Calculated properties

## GaAl₅Sb₆ [R3], neutral H at an interstitial site (Hᵢ), 48 atoms per supercell, pure elements as reference
LDA results
remark: doubtful: it includes the strain energy of another functional's geometry
defect formation energy: 1.06 eV